First-principles data

Task: estimate the r2SCAN meta-GGA result for a substitutional C impurity at the Si site (C_{Si}) in FeSi-type RuSi (No. 198).
Answer: distance from the C atom to its nearest neighbour, Ru (charge 0) 2.10 Å and displacement of the C atom from the lattice site (charge 0) 0.27 Å